Calculated properties

Calculations on Al₈Sn in I4/mmm, No. 139 with DFT-PBEsol (remark: without LO-TO splitting) yield a maximum zone-center phonon frequency (no LO-TO splitting) of 278 cm-1. Calculations on C₁₀H₁₂O₈ in P1̄, No. 2 (under an applied pressure of 6 GPa) with HSE06+D3(BJ) yield a CBM effective mass of 3.52 m₀. With DFT-PBEsol, we obtain for MnMo in P4/nmm, No. 129 (cell parameters taken from MnCr) a mean density of states in a window of roughly ±0.2 eV centred on E_F of 1.257 states/eV per atom, a Fermi-surface average of v_F of 2.615 10⁵ m/s, a spin polarization near the Fermi level of 36.26 % and a highest spin moment of any atom of 0.763 μB. Calculations on VNi in P4/mmm, No. 123 (uniaxial [001] strain of +1%, laterally clamped) with PBEsol+DMFT yield a largest long-lived d-shell local moment in the paramagnetic state of 0.245 μB, a largest instantaneous d-electron local moment of 1.915 μB and an effective mass enhancement of 1.402.